Computed values

At the r²SCAN+rVV10 level, NaH4BO4 in P2, No. 3 shows a theoretical density of 2.02 g/cm³, an E_hull (compound itself excluded from the hull) of 39 meV atom⁻¹ and a cohesive energy of 4.43 eV per atom. As measured, NaH4BO4 (triclinic, P-1) has a density of 1.909 g/cm³ (specific gravity).